DFT results

fluorinated In2O3(111) surface of the bixbyite phase at a F coverage of 3.4 nm⁻², reaction In(N2H4)* + N2H4(g) → In(N2H4)2* at a top In atom (originally bonded to 3 O and 3 F), surface area of 1.78 nm² per cell
functional: HSE06-D3(BJ)//r²SCAN+rVV10
remark: not checked against measurements; a state may be metastable
reaction energy of the ligand's uptake: 0.30 eV

surface-fluorinated monoclinic ZrO2(-111) (F coverage: 18.0 atoms/nm²), reaction Zr(CH3)2* + F* + CH4(g) → Zr(CH3)3* + HF(g) at a top Zr atom (originally bonded to 6 F; already out on the surface, 6.4 Å from its lattice site), rebuilt surface structure, A_cell = 1.33 nm²
functional: ωB97M-V//r²SCAN+rVV10
remark: not checked against measurements; includes a rearrangement of the surface; the last uptake includes an O atom's return to its site; the surface has many rebuilt forms, and lower ones may exist; the surface is metastable, as it has a lower form
reaction energy of the ligand's uptake: 2.42 eV